DFT results

## silicon-I, boron–vacancy complex ($\mathrm{B_{Si}}$–$\mathrm{Va_{Si}}$), charge -1, spin 1, about C3v symmetry, nucleus: Si with 4 Si at 2.36 to 2.37 Å, 3.97 Å from the atom with the most spin, mean of 3 alike
HSE06 results
remark: the isotropic part lacks core polarization
smallest-magnitude principal value of the ²⁹Si hyperfine tensor: -8.86 MHz
median-magnitude eigenvalue of A(²⁹Si): -9.15 MHz
largest-magnitude principal component of A(²⁹Si): -13.9 MHz

## alpha-quartz SiO2 in P3221, Al on Si's site next to C on Si's site, charge +1, spin 1, about C1 symmetry, nucleus: Si with 4 O at 1.59 to 1.68 Å, 4.41 Å from the atom with the most spin
HSE06 results
remark: the isotropic part lacks core polarization
smallest-magnitude principal value of the ²⁹Si hyperfine tensor: 13.4 MHz
median-magnitude eigenvalue of A(²⁹Si): 14.1 MHz
largest-magnitude principal component of A(²⁹Si): 14.9 MHz